First-principles data

DFT (PBEsol) run on LiYPdSi [F-43m, cubic] finished: volume per atom = 16.2 Å³/atom
PET-OMat-S (machine-learned potential) run on RuB2-type OsB2, -1% biaxial strain in the (001) plane finished: E(ε) − E(0) = 3.682 meV/atom, average of the two in-plane principal stresses (tension taken as positive) = -6.496 GPa
HSE06 hybrid DFT run on Mo3TiC2Sn2 [P3m1, trigonal], on the lattice of Nb3TiC2Sn2 finished: density of states within about 0.2 eV of the Fermi energy = 0.445 states/eV per atom
DFT (PBEsol) run on MgCrCl6 [R-3, rhombohedral] finished: lowest zone-centre optic mode frequency (negative when imaginary) = 107.5 cm-1
DFT (PBEsol) run on Mg2CdZn2S5 [I-4m2, tetragonal] finished: conduction-band effective mass = 0.20 m_0
evGW0@PBEsol run on RbSnP [R3m, rhombohedral], on the lattice of KSnP finished: theoretical direct gap Eg,dir = 1.288 eV
DFT (PBEsol) run on KAgF2 [P63/mmc], -1.5% biaxial strain in the (11-20) plane (remark: without LO-TO splitting) finished: highest phonon wavenumber at q = 0 (without LO–TO splitting) = 344 cm-1
DFT (PBEsol) run on TaNbCo2Si2 [P-4m2, tetragonal], +1.5% biaxial strain in the (001) plane finished: E(ε) − E(0) = 7.887 meV/atom, average of the two in-plane principal stresses (tension taken as positive) = 5.746 GPa